Computed values

Compound  Symmetry  Case  Theory  Remark  Result
α-tantalum hemicarbide  -  -  r²SCAN + Boltzmann transport with electron-phonon scattering  this method missed its lab check  phonon-limited resistivity at 295 K (along a) 14.8 μΩ cm; phonon-limited resistivity at 295 K (along c) 11.7 μΩ cm; phonon-limited resistivity at 295 K (from the conductivity's mean over directions) 13.6 μΩ cm; electron mean free path at 295 K, as ρλ over the phonon-limited resistivity 16.1 nm
Ga3Rh  Cmcm  axes a < c < b  r²SCAN + Boltzmann transport with electron-phonon scattering  this method missed its lab check  phonon-limited resistivity at 295 K (along a) 52.6 μΩ cm; phonon-limited resistivity at 295 K (along b) 27.9 μΩ cm; phonon-limited resistivity at 295 K (along c) 27.8 μΩ cm; phonon-limited resistivity at 295 K (from the conductivity's mean over directions) 33.0 μΩ cm; electron mean free path at 295 K, as ρλ over the phonon-limited resistivity 4.76 nm
half-Heusler MgNiSb  -  -  r²SCAN with spin–orbit coupling + Boltzmann transport  the same calculation in r2SCAN missed its lab check  phonon-limited resistivity at 295 K 8.92 μΩ cm; phonon-limited resistivity at 373 K 11.5 μΩ cm; phonon-limited resistivity at 673 K 20.8 μΩ cm
Hg2Na  P6/mmm  -  r²SCAN + Boltzmann transport with electron-phonon scattering  this method missed its lab check; the lattice has imaginary phonons at 295 K in one or more functionals  phonon-limited resistivity at 295 K (along a) 24.2 μΩ cm; phonon-limited resistivity at 295 K (along c) 19.8 μΩ cm; phonon-limited resistivity at 295 K (from the conductivity's mean over directions) 22.6 μΩ cm; electron mean free path at 295 K, as ρλ over the phonon-limited resistivity 6.00 nm